DFT-PBEsol predicts that the band of the rock of CH3 bonded to Si (the highest in wavenumber of 3 such; 3 modes per cell) at the reacting site before the step O-SiMe3* + Sn(NMe2)4 → O-Sn(NMe2)3* + SiMe3(NMe2) (earlier: SiMe3(NMe2) binds at O-H and loses NMe2 as HNMe2) on (101) surface of α-cristobalite SiO2 with 4.9 Q³ silanols/nm² (simulation cell of 1.6 nm²) (remark: such values missed their lab check in r2SCAN+rVV10) has an intensity-weighted harmonic frequency ΣI_iω_i/ΣI_i of 831 1/cm.